First-principles data

tetragonal spinel LiZnNbO4 (space group P4322); r²SCAN; bulk modulus K: 125 GPa
TlScS2 (space group R-3m); r²SCAN; interband spacing to the next-higher band at the electron band edge: 0.39 eV; smallest energy separation to the next band among states near the valence band maximum: 0.90 eV; smallest principal effective mass of holes: 0.17 m0; hole effective mass in the heaviest direction: 0.80 m0; magnitude of the exchange splitting of the valence band edge: 0.00 eV; vertical energy spacing from the valence band edge to the next band below: 0.99 eV
MgZnTeSe (space group R3m); HSE06; calculated energy band gap: 2.45 eV
Tl2Ti4O9 (space group C2/m); HSE06; calculated energy band gap: 3.82 eV
ZrTi2Ge (space group Cmcm), (010) surface; r²SCAN; workfunction: 2.90 eV
BaAu2P4 (space group Fddd), (117) surface; r²SCAN; surface energy γ: 0.58 J/m^2
Li2Cr3SbO8 (space group P63mc); r2SCAN+U; magnetic moment: 0.00 Bohr magnetons per atom
LaFe2Ge2 (space group I4/mmm); r²SCAN; minimum site-exchange energy of two unlike atoms: 1.71 eV
Nb2Au3 (space group I4/mmm), (001) surface; the study of adsorption in HSE06+D4 (starting from r2SCAN's structures); energy of adsorption of hydrogen from D4-corrected HSE06: -0.01 eV; energy of adsorption of nitrogen from D4-corrected HSE06: 1.66 eV; E_ads(H) − E_ads(N) (HSE06+D4): -1.68 eV
Cd2SiO4 (space group Pnma), (310) surface; r²SCAN; surface energy γ: 0.77 J/m^2
ZnInAsSe (space group Pmn21); r2SCAN+rVV10; magnetic moment: 0.00 Bohr magnetons per atom
MnFeGa (space group P63/mmc), (10-13) surface; r²SCAN; workfunction: 4.18 eV